Relaxed structures from a DFT study of an O vacancy near the interface of amorphous SiO2 on β-Ga2O3(010)

They can include metastable forms and reference structures, such as a clean host or a free molecule. Learned potentials proposed many of the starting structures, and made any amorphous part.

A periodic cell (Ga128O351Si80, charge +2), relaxed in HSE06:
559
Lattice="9.5114 11.2917 0 -14.9839 11.2917 0 0 0 24.9266" pbc="T T T"
O -1.529 14.383 0.087
O 1.23 3.095 0.16
O -6.236 16.41 0.342
O -3.483 5.124 0.36
O -5.043 14.036 0.408
O -2.3 2.735 0.453
Ga -5.506 5.089 0.542
Ga -2.473 6.734 0.492
O -4.633 10.49 0.515
O 7.637 10.508 0.541
Ga -2.506 15.845 0.513
Ga -8.262 16.402 0.528
Ga -5.25 18.041 0.532
Ga 0.23 4.544 0.589
Ga -10.864 12.158 0.684
Ga 1.399 12.214 0.659
O -7.639 7.03 0.775
O 4.599 7.038 0.793
O -3.84 8.074 0.776
O -8.232 9.614 0.803
O 3.994 9.611 0.822
O -8.859 12.634 0.815
O 3.385 12.651 0.821
O 2.542 15.447 0.797
O -9.724 15.463 0.772
O -6.605 19.372 0.804
O 1.122 6.109 0.905
O -1.612 17.393 0.899
O 0.546 8.799 0.999
Ga -6.656 10.396 0.982
Ga 5.57 10.396 1.004
Ga -14.411 11.231 1.032
Ga -2.099 11.199 0.958
O -12.765 11.952 1.028
O -0.483 11.967 1.003
O -2.313 20.075 0.985
Ga 2.878 6.428 1.224
Ga 0.145 17.726 1.203
O -1.508 6.828 2.064
O -3.463 15.456 2.116
O -4.267 18.117 2.085
O -0.721 4.149 2.183
Ga 0.403 7.462 2.228
Ga -9.316 9.564 2.225
Ga 2.899 9.557 2.237
O -2.227 9.817 2.193
O -2.714 12.489 2.228
Ga -2.337 18.748 2.22
O -4.991 21.102 2.213
O 0.002 1.2 2.324
O -5.317 5.912 2.283
O -10.452 10.96 2.349
Ga -5.24 14.738 2.331
Ga -10.538 15.132 2.29
Ga 1.72 15.144 2.315
O -8.064 17.213 2.272
Ga -2.497 3.424 2.397
Ga -6.582 7.227 2.385
Ga 5.655 7.237 2.4
O -5.902 8.949 2.362
O 6.325 8.963 2.381
O 1.8 10.979 2.359
Ga -7.88 12.854 2.384
Ga 4.347 12.853 2.411
Ga -0.846 13.084 2.429
O -11.204 13.423 2.376
O 1.048 13.437 2.373
O 5.102 14.536 2.391
O -7.154 14.55 2.355
O 3.161 5.153 2.508
O -9.818 7.745 2.484
O 2.432 7.727 2.519
Ga -3.971 9.098 2.472
O -6.615 11.509 2.497
O 5.607 11.507 2.519
Ga -13.099 13.083 2.461
O 0.438 16.463 2.501
Ga -6.734 20.4 2.505
Ga 0.276 4.327 3.748
O -3.004 4.841 3.749
Ga -2.368 6.583 3.709
Ga -1.089 9.968 3.723
Ga -3.759 12.21 3.665
Ga -2.463 15.631 3.679
Ga -7.765 15.891 3.734
O -5.749 16.138 3.73
Ga -5.123 17.891 3.726
Ga -3.824 21.25 3.713
Ga -1.013 0.914 3.796
O -2.224 2.283 3.839
O 1.529 2.993 3.843
Ga -5.008 4.596 3.76
O 0.86 6.082 3.849
O 0.023 8.528 3.798
O -8.275 9.664 3.837
O -4.418 10.467 3.847
O -4.963 13.584 3.76
O -1.207 14.303 3.796
O -1.869 17.38 3.827
O -2.705 19.82 3.791
O -7.519 6.961 3.917
O 4.717 6.959 3.925
O -3.627 7.918 3.854
O 3.943 9.664 3.858
Ga -6.455 10.236 3.921
O 7.81 10.468 3.89
O -12.707 11.711 3.894
O -0.457 11.724 3.881
Ga -10.68 11.997 3.865
Ga 1.561 11.998 3.877
O -8.861 12.624 3.903
O 3.37 12.635 3.936
O -9.582 15.307 3.876
O 2.678 15.314 3.902
O -6.398 19.207 3.876
Ga 2.861 6.356 4.005
Ga 5.759 10.245 3.955
Ga 0.137 17.649 3.995
O -2.773 12.427 5.213
O -3.44 15.374 5.226
O -0.696 4.069 5.294
O -1.462 6.748 5.303
O -2.053 9.756 5.325
Ga -13.201 13.023 5.34
Ga -0.951 13.054 5.3
O -7.241 14.52 5.319
Ga -5.279 14.785 5.266
O -7.988 17.029 5.324
O -4.195 18.048 5.306
Ga -2.368 18.683 5.341
O -4.794 21.028 5.306
O -0.044 1.112 5.354
Ga -2.527 3.455 5.359
O -5.228 5.725 5.351
Ga -6.469 7.068 5.423
Ga 5.759 7.087 5.433
Ga 0.355 7.385 5.36
O -9.892 7.655 5.407
O 2.337 7.655 5.428
O -5.889 8.854 5.369
O 6.329 8.872 5.396
Ga -3.88 9.117 5.371
Ga -9.259 9.415 5.353
Ga 2.959 9.421 5.375
O -10.498 10.765 5.385
O 1.718 10.772 5.411
O -6.636 11.382 5.442
Ga -7.844 12.766 5.41
O -11.216 13.295 5.378
O 1.015 13.308 5.392
O 5.016 14.502 5.367
Ga -10.606 15.069 5.396
Ga 1.662 15.07 5.426
O 0.412 16.425 5.446
Ga -6.642 20.432 5.39
O 3.138 5.138 5.453
O 5.571 11.382 5.476
Ga 4.371 12.766 5.457
Ga -3.825 12.175 6.65
O -5.034 13.534 6.728
Ga -2.427 15.576 6.736
O -2.273 2.217 6.824
O 1.549 2.904 6.827
Ga 0.325 4.267 6.805
O -3.017 4.733 6.823
Ga -2.465 6.501 6.827
O -3.647 7.909 6.837
O -1.217 14.204 6.798
Ga -7.789 15.815 6.815
O -5.771 16.061 6.78
Ga -5.21 17.837 6.825
O -6.415 19.212 6.843
Ga -1.044 0.877 6.87
Ga -5.017 4.501 6.862
O 0.887 6.025 6.903
O -7.472 6.866 6.949
O 0.094 8.505 6.925
O -8.282 9.577 6.92
O 3.916 9.591 6.947
Ga -1.076 9.906 6.892
Ga -6.427 10.127 6.883
Ga 5.782 10.146 6.927
O -4.415 10.419 6.855
O 7.827 10.423 6.895
O -12.685 11.671 6.898
O -0.464 11.684 6.922
Ga -10.71 11.93 6.891
Ga 1.501 11.926 6.927
O -8.882 12.503 6.908
O -1.84 17.318 6.874
O -2.619 19.793 6.908
Ga -3.797 21.191 6.851
Ga 2.888 6.304 6.972
O 4.756 6.885 6.958
O 3.313 12.519 6.951
O -9.626 15.231 6.951
O 2.636 15.229 6.987
Ga 0.175 17.576 6.965
O -2.817 12.302 8.197
Ga -5.263 14.723 8.201
O -3.418 15.281 8.248
Ga -2.497 3.341 8.327
O -0.658 3.954 8.319
Ga -3.888 9.052 8.338
Ga -13.201 12.998 8.281
Ga -1.009 13.02 8.26
O -7.258 14.398 8.287
O 5.003 14.387 8.337
Ga -6.652 20.4 8.34
O -0.006 1.001 8.39
O -5.131 5.695 8.387
O -1.497 6.631 8.386
Ga 0.32 7.276 8.449
O -9.91 7.597 8.417
O 2.302 7.62 8.447
O -5.903 8.801 8.38
O 6.317 8.839 8.409
Ga -9.314 9.359 8.441
O -2.068 9.686 8.44
O -6.619 11.341 8.426
O 5.543 11.348 8.439
Ga -7.903 12.665 8.441
O -7.919 16.982 8.358
O -4.233 17.938 8.387
Ga -2.386 18.542 8.416
O -4.792 20.94 8.389
O 3.127 5.106 8.472
Ga -6.431 6.989 8.481
Ga 5.803 7.031 8.486
Ga 2.902 9.39 8.478
O -10.507 10.757 8.463
O 1.66 10.764 8.527
Ga 4.291 12.684 8.496
O -11.217 13.298 8.457
O 0.953 13.315 8.517
O 0.397 16.378 8.465
Ga -10.56 15.094 8.57
Ga 1.706 15.089 8.614
Ga -4.044 12.011 9.469
O -4.946 13.481 9.712
O -5.691 15.889 9.701
O -2.146 2.104 9.836
O 1.473 2.762 9.824
O -2.912 4.572 9.762
O -3.626 7.861 9.814
Ga -6.489 10.053 9.826
O -4.449 10.347 9.838
O -1.478 13.937 9.842
Ga -2.47 15.479 9.784
Ga -7.649 15.651 9.816
O -6.46 19.114 9.762
Ga -0.97 0.754 9.942
Ga 0.293 4.166 9.851
Ga -4.869 4.372 9.879
Ga -2.495 6.39 9.91
Ga 5.77 10.15 9.868
O 7.815 10.372 9.878
Ga -10.756 12.015 9.921
O -1.84 17.181 9.918
Ga -5.279 17.703 9.877
Ga -3.81 21.006 9.942
O 0.871 5.901 9.952
Ga 2.862 6.314 9.966
O -7.463 6.898 9.976
O 4.759 6.9 9.979
O -8.335 9.604 9.976
O 3.918 9.613 9.987
O -12.679 11.473 9.979
Ga 1.407 12.023 9.992
O -8.917 12.488 9.979
O 3.246 12.512 10.017
Ga 0.152 17.596 9.965
O -2.814 19.509 10.021
O -0.17 8.211 10.071
Ga -1.159 9.72 10.055
O -0.572 11.487 10.146
O -9.49 15.411 10.05
O 2.793 15.426 10.073
O -7.137 14.408 11.223
O 5.133 14.388 11.225
Ga -5.274 14.56 11.208
Ga -2.509 3.188 11.311
O 2.362 7.541 11.336
O -9.876 7.558 11.323
Ga -13.185 12.896 11.261
O 0.772 16.38 11.328
Ga -9.69 17.038 11.31
O -7.777 17.031 11.312
Ga -6.857 20.101 11.278
O -0.615 3.794 11.441
O 3.494 5.084 11.383
O -4.993 5.739 11.383
Ga -6.923 5.785 11.358
Ga -4.075 8.778 11.35
O -5.924 9.073 11.427
Ga -1.031 12.943 11.361
O -11.332 13.145 11.4
O 0.818 13.171 11.441
O -3.403 15.168 11.378
O -5.072 20.888 11.389
O 6.304 9.175 11.497
O -2.443 9.85 11.521
O -6.766 11.349 11.469
O 5.398 11.416 11.506
Ga -7.914 12.796 11.511
O 0.077 0.825 11.589
Ga -9.178 9.203 11.61
Ga 3.077 9.183 11.595
Ga 4.24 12.858 11.556
Ga -2.162 18.494 11.638
O -2.372 6.155 11.714
Ga 0.571 7.107 11.666
O -5.175 17.394 11.688
O 1.619 10.309 11.866
O -10.615 10.354 11.882
Ga -11.506 14.786 12.137
Ga 0.755 14.833 12.169
Si -6.625 17.557 12.394
Si -3.814 6.241 12.482
Si -6.619 10.086 12.532
O -2.665 12.294 12.542
O -1.082 14.573 12.475
Si -4.977 22.071 12.495
O 1.691 3.121 12.556
Si 5.558 10.173 12.585
O -0.097 8.432 12.737
O -5.097 13.442 12.654
Si -2.446 15.496 12.717
O -2.831 19.805 12.719
Si 0.334 4.084 12.789
O 0.655 5.628 12.792
O -2.224 17.041 12.796
O -6.858 19.073 12.792
O -2.414 2.316 12.904
O -4.076 7.773 12.85
Si -2.161 10.712 12.879
O -12.948 11.086 12.875
O -8.027 9.516 12.974
O 4.176 9.515 12.991
Si -11.717 9.941 13.015
O -8.973 12.692 12.958
O 3.161 12.866 12.974
O 5.185 6.206 13.126
O -7.147 6.275 13.122
Si 0.605 9.825 13.05
O -0.598 10.973 13.082
Si -3.812 13.22 13.537
O -5.603 10.439 13.709
O -10.215 14.961 13.678
O 1.875 15.06 13.717
O -6.656 16.566 13.7
O -5.943 21.742 13.698
O -3.75 5.294 13.776
O 6.443 10.63 13.832
O -3.14 14.64 13.922
O -0.346 3.419 14.086
O -3.002 10.123 14.089
Si -9.192 13.654 14.164
Si 3.009 13.847 14.194
Si -1.71 2.562 14.315
Si -10.265 16.566 14.289
Si 1.817 16.699 14.32
O 1.219 9.765 14.54
O -11.238 9.969 14.557
O -7.785 14.346 14.605
O 4.364 14.569 14.584
Si -4.391 10.682 14.734
Si 7.797 10.878 14.659
O -4.106 12.287 14.816
O 0.266 16.839 14.787
Si -7.372 15.845 14.891
O -1.463 1.123 15.042
Si -3.947 4.271 14.999
O 3.285 5.361 14.982
O -2.628 3.427 15.313
O -9.893 13 15.423
O 2.357 13.102 15.436
O -8.925 16.584 15.366
O -6.727 5.442 15.577
O -1.474 18.757 15.598
O 1.483 7.312 15.66
Si 1.367 8.933 15.903
Si -11.054 9.075 15.889
O 7.742 9.908 15.939
O -4.699 9.984 16.115
Si -0.426 17.596 16.062
Si 2.52 6.183 16.19
O -4.31 5.018 16.374
O -5.253 7.424 16.434
O -6.831 16.215 16.365
O -7.756 18.677 16.537
O 5.263 9.117 16.554
O 2.752 9.395 16.581
O -9.658 9.519 16.563
Si -5.628 5.887 16.672
O -7.145 9.235 16.696
O 3.802 6.961 16.827
O -8.695 7.077 16.764
Si 6.828 8.941 16.831
Si -8.078 17.167 16.826
Si -5.593 8.909 16.918
O 0.213 9.304 16.969
O -12.183 9.419 16.99
O -11.865 12.792 17.049
O 0.389 12.76 17.024
Si -10.325 13.233 16.955
Si 1.909 13.288 16.962
O -1.12 16.516 17.075
O 1.799 5.127 17.198
Si 3.931 8.54 17.239
Si -8.514 8.617 17.242
O -10.142 14.813 17.336
O 1.979 14.844 17.4
O -9.403 12.391 17.972
O 2.859 12.458 17.973
O -6.147 5.585 18.175
O -8.761 16.785 18.198
O 0.829 1.868 18.337
O -1.919 13.059 18.276
O -1.709 2.05 18.378
O 6.979 9.138 18.396
Si -0.384 12.623 18.434
O -4.443 13.327 18.351
O -5.315 9.004 18.481
O -3.461 10.863 18.494
O 8.857 10.913 18.549
Si -12.634 12.671 18.469
O -6.992 13.18 18.501
O 5.251 13.298 18.519
Si -12.331 9.636 18.591
Si 0.046 9.596 18.559
Si -1.672 16.69 18.614
Si 1.18 5.414 18.702
Si -9.651 15.517 18.73
Si 2.53 15.61 18.732
O -3.283 16.586 18.673
O -0.427 5.339 18.759
O 1.694 6.919 18.935
O 3.812 8.55 18.853
O -8.629 8.572 18.855
O -0.392 11.096 18.891
Si -3.238 12.413 18.908
Si -0.484 1.184 18.952
O -12.689 11.156 18.951
O -1.203 18.183 18.967
O -4.012 19.953 19.029
O -1.116 8.612 19.055
Si -2.954 2.642 19.214
Si -8.441 12.915 19.17
Si 3.795 13.025 19.172
Si -5.704 13.866 19.196
O -2.77 4.241 19.302
O -5.605 15.476 19.264
O 1.405 9.397 19.412
Si -4.391 9.896 19.423
Si 7.869 9.963 19.43
O -11.011 9.361 19.475
O -11.829 13.605 19.503
O 0.365 13.568 19.498
Si 2.426 8.171 19.626
O -8.866 14.428 19.609
O 3.341 14.523 19.612
Si -9.976 8.136 19.651
O -10.822 16.04 19.684
O 1.331 16.065 19.701
O -1.152 15.654 19.75
Si -4.446 16.48 19.794
O 1.678 4.43 19.892
Si -1.618 5.225 19.859
O -5.197 17.878 20.014
O -2.347 6.623 20.117
Si -4.912 19.436 20.245
Si 3.06 3.712 20.322
Si -2.066 8.187 20.269
O -3.485 8.912 20.286
Si 0.237 14.993 20.268
O -6.324 20.181 20.305
O -5.308 10.773 20.413
O 6.944 10.839 20.406
O -8.532 11.908 20.407
O 3.733 12.002 20.407
O -3.301 12.409 20.541
O -0.561 1.183 20.584
O -5.695 13.351 20.727
O 6.548 13.407 20.746
O -9.677 7.746 21.169
O 2.663 7.788 21.155
Si -4.781 12.1 21.202
Si 7.46 12.159 21.22
O -3.754 16.078 21.211
O -0.95 4.807 21.286
O -4.197 19.763 21.645
O -1.379 8.596 21.67
Si -9.23 11.599 21.846
Si 3.027 11.666 21.831
O -10.736 12.168 21.835
O 1.517 12.219 21.815
O 0.465 14.671 21.833
O -11.667 14.657 21.87
O 3.221 10.093 22.138
O -9.039 10.032 22.161
Si 2.86 8.578 22.547
Si -9.395 8.511 22.558
O -4.895 11.876 22.742
Si 0.702 13.291 22.745
Si -3.862 15.481 22.694
Si -1.108 4.204 22.759
O 7.354 11.911 22.759
Si -11.511 13.26 22.777
O -3.001 14.118 22.797
O -0.223 2.863 22.866
O -0.814 12.718 22.947
O -5.451 15.146 22.92
O -2.693 3.84 22.95
O -8.423 12.441 22.957
O 3.825 12.484 22.969
O -13.047 12.748 22.979
O -8.141 7.683 23.215
Si -1.861 8.714 23.191
Si -4.616 19.963 23.178
O 4.089 7.75 23.252
O 1.524 8.437 23.445
O -3.406 9.296 23.36
O -6.15 20.578 23.376
O -10.689 8.367 23.513
O -1.892 7.268 23.846
Si -1.973 13.383 23.811
Si 0.79 2.104 23.871
O -4.655 18.545 23.887
O -3.565 20.97 23.864
O -0.861 9.71 23.984
O -3.497 16.318 24.015
O -0.812 5.016 24.122
O -5.85 6.233 24.052
O -8.604 17.568 24.053
Si -6.928 7.395 24.21
Si 5.302 7.438 24.236
O -10.869 13.456 24.21
O 1.347 13.504 24.177
O -6.004 8.774 24.263
O 6.231 8.816 24.305
O -7.488 14.429 24.347
Si -3.221 3.734 24.445
Si -7.962 12.852 24.404
Si 4.296 12.865 24.417
O 4.782 14.438 24.384
Si -5.985 15.025 24.409
O -0.131 0.878 24.52
Si -11.552 9.402 24.469
Si 0.719 9.444 24.479
O -10.705 10.735 24.477
O 1.558 10.78 24.46
O -2.868 12.147 24.478
Ga -4.764 12.249 24.468
Ga 7.481 12.258 24.491
Si -4.439 9.093 24.556
Si -7.176 20.402 24.581
O -6.629 11.959 24.778
O 5.615 11.951 24.791
